1. 3C-carborundum, hydrogen in an interstitial position (H<sub>i</sub>), 3C polytype, charge -1, Td symmetry: r2SCAN mean distance from H to 4 Si neighbours (for the defect's H) 1.811 Å, net spin moment 0 μB